Relaxed structures from a DFT study of randomly placed Br atoms on Ru sites in Ru (P63/mmc); 3.1 per 100 lattice sites

They can include metastable forms, forms that only their symmetry keeps from distorting, and reference structures, such as a clean host or a free molecule. Many lattices were held, and may come from another functional. Learned potentials proposed many of the starting structures, and made any amorphous part.

A periodic cell (6 Br and 186 Ru atoms), relaxed in PBEsol with the lattice free:
192
Lattice="5.3924 -9.3359 -8.5151 10.7783 -0.0008 8.5118 -5.3937 -9.3397 8.5183" pbc="T T T"
Ru 5.37 -10.876 -5.372
Ru 6.747 -8.519 -5.381
Ru 4.046 -8.555 -5.335
Ru 5.344 -7.723 -3.272
Ru 2.692 -12.45 -3.198
Ru 5.344 -12.513 -3.179
Ru 3.97 -10.102 -3.193
Ru 9.519 -10.081 -3.174
Ru 2.697 -7.778 -3.223
Ru 8.135 -7.716 -3.239
Ru 4.045 -5.451 -3.22
Br 6.737 -10.413 -3.131
Ru 2.693 -15.554 -1.071
Ru 1.342 -13.234 -1.065
Ru 2.687 -10.908 -1.058
Ru 10.8 -10.902 -1.06
Ru 1.385 -8.573 -1.132
Ru 3.968 -8.571 -1.082
Ru 9.513 -8.583 -1.064
Ru 2.73 -6.292 -1.069
Ru 5.355 -6.174 -1.075
Ru 8.14 -6.148 -1.067
Ru 4.11 -3.9 -1.099
Ru 4.043 -13.228 -1.039
Ru 6.735 -13.219 -1.042
Ru 5.327 -10.96 -1
Ru 8.158 -10.963 -0.991
Ru 12.122 -8.536 -1.044
Br 6.778 -8.282 -1.024
Br 1.205 -3.868 -1.042
Ru 2.698 -17.103 1.044
Ru 6.748 -5.474 1.04
Ru 5.4 -3.151 1.016
Ru -0.003 -17.107 1.052
Ru 1.35 -14.777 1.065
Ru 4.043 -14.786 1.061
Ru 6.74 -14.788 1.073
Ru 0.002 -12.452 1.058
Ru 5.388 -12.471 1.101
Ru 8.089 -12.473 1.101
Ru 10.771 -12.452 1.095
Ru 2.686 -12.442 1.068
Ru 1.373 -10.18 1.066
Ru 6.736 -10.158 1.117
Ru 4.042 -10.118 1.074
Ru 9.438 -10.121 1.078
Ru 12.123 -10.114 1.08
Ru 14.814 -10.094 1.074
Ru 2.75 -7.787 1.079
Ru 5.345 -7.785 1.12
Ru 8.122 -7.784 1.104
Ru 10.785 -7.786 1.073
Ru 13.48 -7.769 1.059
Ru 1.404 -5.405 1.092
Ru 4.032 -5.44 1.053
Ru 9.443 -5.446 1.056
Ru -0.042 -3.101 1.113
Ru 2.738 -3.103 1.128
Ru 1.345 -0.769 1.066
Br 0.018 -7.799 1.257
Br 5.312 -1.567 3.002
Ru 6.747 -4.009 3.139
Ru 9.479 -3.914 3.132
Ru 4.008 -17.814 3.189
Ru 2.699 -15.552 3.166
Ru 8.078 -15.574 3.2
Ru -0.006 -15.538 3.161
Ru 5.394 -15.548 3.194
Ru -1.344 -13.224 3.18
Ru 1.348 -13.225 3.188
Ru 4.038 -13.228 3.195
Ru 6.74 -13.23 3.198
Ru 9.435 -13.234 3.209
Ru 12.121 -13.229 3.213
Ru -0.002 -10.887 3.192
Ru 2.696 -10.898 3.209
Ru 5.384 -10.901 3.21
Ru 8.089 -10.899 3.214
Ru 10.779 -10.895 3.198
Ru 13.463 -10.893 3.192
Ru -1.395 -8.577 3.24
Ru 4.04 -8.576 3.213
Ru 6.739 -8.579 3.179
Ru 9.439 -8.572 3.193
Ru 12.127 -8.562 3.185
Ru 2.695 -6.225 3.199
Ru 5.387 -6.232 3.203
Ru 8.08 -6.22 3.211
Ru 10.782 -6.239 3.167
Ru 13.477 -6.22 3.173
Ru 4.028 -3.957 3.211
Ru -1.368 -3.895 3.209
Ru 1.345 -3.885 3.199
Ru 2.64 -1.543 3.189
Ru 1.386 -8.587 3.252
Ru -0.001 -6.177 3.254
Br 7.963 -3.008 5.083
Ru 12.12 -5.481 5.246
Ru 5.412 -17.124 5.316
Ru 8.098 -17.108 5.338
Ru 1.346 -14.797 5.302
Ru 4.037 -14.778 5.31
Ru 6.744 -14.772 5.325
Ru 9.432 -14.777 5.323
Ru 12.129 -14.784 5.327
Ru 5.389 -12.452 5.324
Ru 8.086 -12.457 5.324
Ru 10.773 -12.451 5.33
Ru -2.682 -12.437 5.27
Ru 0.005 -12.443 5.301
Ru 2.7 -12.448 5.324
Ru -1.343 -10.125 5.315
Ru 1.345 -10.127 5.333
Ru 4.047 -10.125 5.32
Ru 6.73 -10.126 5.319
Ru 9.431 -10.128 5.314
Ru 12.136 -10.133 5.312
Ru -2.705 -7.769 5.326
Ru -0.006 -7.783 5.324
Ru 2.696 -7.79 5.344
Ru 5.393 -7.781 5.327
Ru 8.081 -7.799 5.309
Ru 10.77 -7.783 5.327
Ru 6.709 -5.532 5.335
Ru 9.473 -5.513 5.323
Ru -1.357 -5.443 5.341
Ru 2.755 -3.196 5.336
Ru 10.828 -3.092 5.292
Ru 1.347 -5.457 5.35
Ru 4.043 -5.462 5.35
Ru 5.326 -3.156 5.415
Ru 6.719 -0.68 5.399
Ru 5.391 -15.558 7.449
Ru 8.089 -15.55 7.447
Ru 10.778 -15.551 7.443
Ru 1.335 -13.223 7.43
Ru 4.049 -13.23 7.438
Ru 9.43 -13.228 7.441
Ru -0.007 -10.895 7.449
Ru 2.709 -10.897 7.44
Ru 5.394 -10.895 7.449
Ru 8.081 -10.898 7.44
Ru 10.768 -10.883 7.446
Ru -2.675 -10.845 7.436
Ru -1.357 -8.567 7.442
Ru 1.348 -8.551 7.44
Ru 6.728 -8.574 7.436
Ru 9.411 -8.567 7.396
Ru 10.738 -6.277 7.436
Ru 10.733 -1.475 7.443
Ru 9.438 -17.891 7.465
Ru 6.739 -13.229 7.456
Ru -4.045 -8.552 7.451
Ru 4.045 -8.561 7.453
Ru -0.005 -6.231 7.462
Ru 2.693 -6.237 7.464
Ru 5.38 -6.244 7.47
Ru 8.089 -6.23 7.453
Ru 4.023 -3.908 7.498
Ru 6.727 -3.93 7.528
Ru 9.335 -3.905 7.455
Ru 8.1 -1.527 7.519
Ru -1.387 -10.088 9.537
Ru 1.385 -10.091 9.524
Ru 4.053 -10.11 9.548
Ru 6.738 -14.783 9.564
Ru 9.422 -14.782 9.57
Ru 2.695 -12.452 9.581
Ru 5.393 -12.449 9.558
Ru 8.088 -12.434 9.567
Ru 9.402 -10.173 9.56
Ru 6.745 -10.117 9.582
Ru 0.006 -7.78 9.57
Ru 2.7 -7.777 9.568
Ru 5.405 -7.789 9.585
Ru 8.007 -7.781 9.576
Ru 4.038 -5.46 9.6
Ru 6.726 -5.454 9.599
Ru 9.388 -5.385 9.571
Ru 8.08 -3.119 9.578
Ru 2.775 -10.834 11.649
Ru 6.747 -13.228 11.703
Ru 5.373 -10.893 11.703
Ru 8.084 -10.894 11.698
Ru 6.736 -8.561 11.708
Ru 1.381 -8.496 11.703
Ru 4.043 -8.549 11.695
Ru 5.391 -6.221 11.723
Ru 8.087 -6.23 11.702
Ru 6.741 -10.123 13.841
Ru 4.084 -10.046 13.836
Ru 5.382 -7.785 13.829

A periodic cell (6 Br and 186 Ru atoms), relaxed in PBEsol with the lattice free:
192
Lattice="-8.0866 9.3286 -4.2585 -2.6934 4.6662 12.7757 10.7821 9.3298 0.0028" pbc="T T T"
Ru -6.741 8.546 -3.198
Ru -5.388 10.875 -3.195
Ru -2.702 10.891 -3.198
Ru -4.007 13.138 -3.188
Ru -1.354 13.223 -3.187
Ru -0.005 15.53 -3.193
Ru 2.694 15.556 -3.195
Ru 1.365 17.881 -3.199
Ru -1.366 5.434 -1.083
Ru 1.301 5.376 -1.1
Ru -4.039 5.454 -1.091
Br 2.466 7.706 -1.136
Ru -5.391 7.772 -1.069
Ru -2.688 7.781 -1.091
Ru -0.091 7.763 -1.063
Ru -6.733 10.117 -1.082
Ru -4.048 10.116 -1.077
Ru -1.351 10.106 -1.07
Ru 6.739 10.101 -1.061
Ru 1.313 10.197 -1.071
Ru -5.39 12.433 -1.063
Ru -2.686 12.435 -1.053
Ru -0.004 12.43 -1.064
Ru 2.68 12.447 -1.07
Ru 8.1 12.43 -1.091
Ru 1.355 14.773 -1.082
Ru 4.04 14.786 -1.088
Ru 0.025 17.104 -1.123
Ru 2.7 17.094 -1.087
Ru 4.055 10.176 -1.039
Ru 5.393 12.427 -1.045
Ru -1.335 14.784 -1.048
Ru 5.468 6.219 1.05
Ru -6.794 8.569 1.004
Ru -4.007 8.574 1.006
Ru 5.388 10.837 1.041
Ru 3.998 13.239 1.005
Ru 6.791 13.243 0.995
Ru 5.39 15.497 1.021
Ru 1.402 17.893 1.047
Ru 0.002 1.568 1.054
Ru 1.324 3.817 1.065
Ru -1.336 3.888 1.053
Ru -2.691 6.222 1.061
Ru -0.073 6.228 1.052
Ru -1.356 8.562 1.065
Ru 1.295 8.629 1.09
Ru 4.085 8.602 1.078
Ru 6.76 8.562 1.097
Ru -8.082 10.888 1.059
Ru -5.39 10.873 1.071
Ru -2.703 10.89 1.055
Ru -0.002 10.89 1.075
Ru 2.695 10.874 1.071
Ru 8.086 10.886 1.076
Ru -6.737 13.209 1.079
Ru -4.042 13.213 1.084
Ru -1.347 13.219 1.065
Ru 1.331 13.24 1.066
Ru -2.715 15.491 1.075
Ru 0.033 15.499 1.053
Ru 2.7 15.556 1.06
Br -1.43 17.857 1.302
Br 2.72 6.096 1.354
Br -5.337 7.844 3.032
Br 5.445 12.556 3.011
Ru -0.008 3.106 3.197
Ru -1.338 5.441 3.207
Ru 1.298 5.417 3.248
Ru 4.101 5.404 3.246
Ru -3.982 5.455 3.211
Ru -2.619 7.759 3.207
Ru -0.009 7.776 3.198
Ru 2.693 7.839 3.23
Ru 5.373 7.768 3.151
Ru -1.359 10.107 3.192
Ru 1.338 10.12 3.205
Ru 4.014 10.063 3.227
Ru 6.792 10.072 3.181
Ru 9.434 10.103 3.193
Ru -6.767 10.165 3.2
Ru -4.011 10.173 3.197
Ru -8.077 12.426 3.205
Ru -5.395 12.436 3.193
Ru -2.698 12.43 3.196
Ru 0.006 12.449 3.204
Ru 2.62 12.442 3.199
Ru 8.162 12.454 3.191
Ru -4.042 14.768 3.207
Ru -1.35 14.78 3.197
Ru 1.344 14.765 3.208
Ru 3.985 14.769 3.217
Ru 0.059 17.092 3.248
Ru 2.639 17.086 3.208
Ru 1.354 19.431 3.193
Ru -2.743 17.067 3.261
Ru -2.701 6.234 5.335
Ru -0.007 6.225 5.342
Ru 2.693 6.225 5.326
Ru -1.343 8.55 5.328
Ru 1.345 8.548 5.341
Ru 3.973 8.549 5.34
Ru -8.087 10.889 5.333
Ru -5.393 10.869 5.321
Ru -2.699 10.885 5.332
Ru -0.011 10.878 5.321
Ru 2.696 10.887 5.313
Ru 8.131 10.954 5.319
Ru -9.422 13.22 5.332
Ru -6.738 13.216 5.325
Ru -4.052 13.212 5.322
Ru -1.354 13.22 5.311
Ru 1.333 13.215 5.349
Ru -5.39 15.535 5.321
Ru -2.697 15.532 5.345
Ru -0.014 15.55 5.338
Ru 2.711 15.564 5.321
Ru -4.051 17.889 5.34
Ru -1.345 17.88 5.326
Ru 1.351 17.895 5.343
Ru 0.016 20.216 5.333
Ru -1.347 3.883 5.35
Ru -4.027 8.559 5.376
Ru 5.349 10.925 5.351
Ru 4.032 13.209 5.386
Ru 6.775 13.223 5.401
Ru 5.386 15.512 5.38
Ru 4.029 17.892 5.376
Ru -5.392 7.772 7.441
Ru -1.361 10.098 7.427
Ru 1.346 10.107 7.449
Ru -5.4 12.439 7.448
Ru -2.71 12.433 7.43
Ru -0.04 12.413 7.404
Ru 2.709 12.405 7.431
Ru 5.401 12.439 7.445
Ru -6.733 14.765 7.448
Ru -4.05 14.768 7.445
Ru -1.349 14.768 7.446
Ru 1.34 14.812 7.409
Ru -5.397 17.103 7.442
Ru -2.692 17.098 7.449
Ru -0.002 17.112 7.444
Ru -1.343 5.449 7.462
Ru 1.344 5.444 7.459
Ru -2.697 7.767 7.462
Ru -0.004 7.766 7.465
Ru 2.688 7.768 7.461
Ru -6.737 10.115 7.455
Ru -4.048 10.11 7.454
Ru 4.059 10.102 7.45
Ru 6.745 10.164 7.512
Ru -8.081 12.444 7.46
Ru 8.101 12.445 7.483
Ru 4.04 14.777 7.469
Ru 6.752 14.778 7.482
Ru 2.7 17.118 7.461
Ru -1.334 19.443 7.461
Ru 1.349 19.442 7.453
Ru 0.014 21.769 7.453
Ru -0.016 10.8 9.532
Ru -1.433 13.239 9.537
Br 1.597 13.364 9.492
Ru -2.687 6.213 9.581
Ru 0.001 6.208 9.587
Ru -4.043 8.549 9.578
Ru 1.348 8.53 9.569
Ru -1.346 8.553 9.561
Ru 2.724 10.802 9.581
Ru -8.083 10.889 9.576
Ru -5.398 10.887 9.564
Ru -2.69 10.888 9.564
Ru 5.391 10.89 9.598
Ru -6.738 13.215 9.577
Ru -4.04 13.217 9.558
Ru 4.132 13.213 9.593
Ru 6.743 13.213 9.599
Ru -2.709 15.553 9.57
Ru -0.059 15.615 9.583
Ru 2.741 15.622 9.571
Ru 5.405 15.551 9.586
Ru -1.338 17.877 9.571
Ru 1.342 17.88 9.582
Ru 4.043 17.886 9.58
Ru -1.346 5.44 11.708
Ru -2.687 7.771 11.693
Ru 0.005 7.785 11.714
Ru 1.405 10.048 11.661
Ru 4.066 10.096 11.718
Ru 5.397 12.441 11.717
Ru 6.748 14.77 11.73
Ru 2.775 12.415 11.763

A periodic cell (6 Br and 186 Ru atoms), relaxed in PBEsol with the lattice free:
192
Lattice="1.3546 -2.3336 12.774 -12.1294 -6.9961 -0.0056 6.7419 -11.6691 -4.2548" pbc="T T T"
Ru -5.377 -17.098 -3.232
Ru -2.688 -17.104 -3.196
Ru -4.037 -14.768 -3.193
Ru -1.36 -14.768 -3.205
Ru 1.363 -14.782 -3.187
Ru 5.409 -12.45 -3.233
Ru -0.026 -12.433 -3.234
Ru 2.678 -12.426 -3.244
Ru 4.036 -10.117 -3.17
Ru -4.028 -17.884 -1.085
Ru -5.395 -15.551 -1.064
Ru -0.036 -15.586 -1.116
Ru -2.701 -15.541 -1.083
Ru -6.74 -13.215 -1.078
Ru -4.048 -13.217 -1.075
Ru -1.345 -13.22 -1.069
Ru 1.243 -13.171 -1.14
Ru -8.088 -10.89 -1.072
Ru -5.402 -10.896 -1.088
Ru -2.713 -10.874 -1.082
Ru -0.02 -10.881 -1.09
Ru 2.6 -10.825 -1.125
Ru 5.485 -10.848 -1.12
Ru -6.757 -8.559 -1.097
Ru -4.077 -8.577 -1.118
Ru -1.346 -8.568 -1.114
Ru 1.357 -8.558 -1.068
Ru 4.043 -8.507 -1.111
Ru -2.711 -6.194 -1.111
Ru -0.004 -6.22 -1.076
Ru 2.69 -6.213 -1.072
Ru 1.346 -3.888 -1.059
Br 3.965 -13.182 -0.95
Br 4.175 -10.198 0.902
Ru -5.311 -17.099 1.05
Br 1.465 -14.696 0.953
Ru -4.071 -10.184 1.011
Ru -6.731 -10.098 1.046
Ru -8.078 -7.784 1.042
Ru -5.477 -7.758 0.999
Br -2.501 -7.629 1.027
Ru -6.755 -5.438 1.038
Ru -4.104 -5.396 1.034
Ru -1.297 -5.375 1.045
Ru -2.689 -3.137 0.993
Ru -2.686 -17.104 1.052
Ru -4.021 -14.778 1.063
Ru -1.402 -14.776 1.064
Ru -6.711 -14.723 1.069
Ru -8.085 -12.451 1.056
Ru 5.487 -12.53 1.119
Ru -5.404 -12.446 1.051
Ru -2.7 -12.448 1.053
Ru -0.056 -12.38 1.068
Ru -1.315 -10.187 1.076
Ru -9.435 -10.106 1.051
Ru 1.275 -10.094 1.077
Ru -10.767 -7.78 1.064
Ru 0.071 -7.771 1.066
Ru 2.653 -7.72 1.071
Ru 1.371 -5.453 1.065
Ru -0.008 -3.103 1.066
Ru 2.667 -12.399 1.158
Ru -4.028 -17.854 3.15
Ru -4.04 -3.958 3.147
Ru -1.351 -17.898 3.21
Ru -5.402 -15.554 3.183
Ru -2.693 -15.555 3.192
Ru -0.016 -15.57 3.243
Ru 2.713 -15.574 3.247
Ru -6.734 -13.215 3.2
Ru -4.038 -13.223 3.199
Ru -1.345 -13.225 3.197
Ru 4.045 -13.217 3.193
Ru 6.742 -13.244 3.183
Ru -5.428 -10.96 3.191
Ru -8.084 -10.896 3.181
Ru -2.642 -10.947 3.197
Ru 0.002 -10.891 3.223
Br -4.246 -8.716 3.233
Ru -9.435 -8.553 3.184
Ru -6.808 -8.554 3.187
Ru 1.358 -8.558 3.213
Ru 4.045 -8.538 3.246
Ru -8.076 -6.223 3.186
Ru -2.664 -6.155 3.234
Ru -0.009 -6.224 3.208
Ru 2.711 -6.227 3.207
Ru -5.419 -6.123 3.184
Ru -1.29 -3.956 3.2
Ru 1.367 -3.893 3.199
Ru 0.078 -1.57 3.177
Ru 1.334 -13.208 3.27
Ru 2.684 -10.883 3.271
Ru 5.433 -10.912 3.261
Ru -1.262 -8.575 3.264
Br -4.024 -19.462 5.316
Ru -5.415 -17.052 5.337
Ru 0.008 -17.113 5.332
Ru -2.651 -17.049 5.326
Ru -6.719 -14.784 5.331
Ru -4.043 -14.781 5.324
Ru -1.353 -14.787 5.334
Ru 1.343 -14.782 5.31
Ru 4.056 -14.779 5.335
Ru -8.077 -12.445 5.32
Ru -5.388 -12.448 5.33
Ru -2.687 -12.447 5.33
Ru -0.003 -12.442 5.342
Ru 2.716 -12.449 5.343
Ru -9.415 -10.124 5.31
Ru -6.729 -10.112 5.316
Ru -1.346 -10.116 5.349
Ru 1.349 -10.11 5.347
Ru 4.049 -10.106 5.32
Ru -10.765 -7.781 5.342
Ru -8.074 -7.761 5.319
Ru 2.709 -7.776 5.337
Ru -6.77 -5.487 5.336
Ru -4.005 -5.513 5.344
Ru 1.371 -5.454 5.33
Ru 0.016 -3.111 5.309
Ru 5.325 -12.447 5.355
Ru -4.028 -10.149 5.364
Ru -5.403 -7.757 5.361
Ru 0.034 -7.782 5.354
Ru -2.658 -7.747 5.377
Ru -1.318 -5.45 5.355
Ru -2.575 -3.159 5.4
Ru -1.353 -17.894 7.447
Ru 2.689 -15.555 7.443
Ru -4.038 -13.223 7.445
Ru -1.343 -13.223 7.447
Ru 1.346 -13.221 7.446
Ru 4.039 -13.218 7.446
Ru -8.069 -10.894 7.439
Ru -9.393 -8.584 7.398
Ru -6.729 -8.559 7.45
Ru -4.031 -8.551 7.448
Ru -5.39 -6.204 7.447
Ru 0.02 -6.229 7.445
Ru -4.037 -17.846 7.502
Ru 0.001 -15.556 7.454
Ru -5.389 -15.543 7.454
Ru -2.69 -15.544 7.463
Ru -6.734 -13.221 7.452
Ru 6.723 -13.234 7.498
Ru -5.39 -10.893 7.455
Ru -2.686 -10.895 7.455
Ru 0.002 -10.887 7.462
Ru 2.703 -10.884 7.461
Ru 5.406 -10.895 7.455
Ru -1.333 -8.562 7.464
Ru 1.364 -8.56 7.462
Ru 4.051 -8.548 7.461
Ru -2.684 -6.227 7.472
Ru 2.708 -6.227 7.456
Ru -1.327 -3.904 7.492
Ru 1.369 -3.891 7.455
Ru -5.386 -17.099 9.58
Ru -6.735 -14.774 9.581
Ru -4.04 -14.779 9.569
Ru -1.348 -14.774 9.581
Ru -5.385 -12.451 9.579
Ru -8.082 -12.433 9.578
Ru -2.697 -12.449 9.566
Ru -0.005 -12.441 9.572
Ru 2.681 -12.428 9.562
Ru -9.396 -10.18 9.574
Ru -6.743 -10.108 9.562
Ru -4.042 -10.11 9.561
Ru -1.355 -10.113 9.585
Ru 1.355 -10.103 9.577
Ru 4.044 -10.102 9.559
Ru -8.017 -7.774 9.577
Ru -5.402 -7.774 9.572
Ru -2.698 -7.778 9.57
Ru 0.011 -7.777 9.574
Ru 2.7 -7.781 9.585
Ru -4.038 -5.452 9.588
Ru 1.359 -5.452 9.586
Ru -1.337 -5.441 9.585
Ru -0.016 -3.183 9.582
Ru -8.081 -10.893 11.704
Ru -6.735 -8.556 11.702
Ru -4.045 -8.552 11.685
Ru -5.39 -6.213 11.697
Ru -2.704 -6.222 11.691
Ru 0.019 -6.216 11.689
Ru -1.345 -3.891 11.73
Ru 1.362 -3.882 11.701
Ru -9.395 -8.573 11.752
